Simulation summary

CaMgF4 (C2/c), (001) surface, 7.8 Å film by HSE06 hybrid DFT -> calculated band gap 7.96 eV
full-Heusler TiMn2Ge by SevenNet-l3i5 (machine-learned potential) -> volume 12.7 Å³/atom